With r2SCAN+rVV10, we obtain for a surface Co atom (bonded to 9 Co, and to Ta of the adsorbate; 0.2 Å below the adsorbate-free surface's top heavy atom) beside the adsorbed product of the step TaCl5 → TaCl4* + Cl* on adsorbate-free Co(0001) (adsorption density 1.19 nm⁻²) (remark: the product may have lower forms) a shortest bond length Co-Co of 2.28 Å, a longest bond length Co-Co of 2.50 Å and a bond length Co-Ta (to the adsorbate) of 2.21 Å.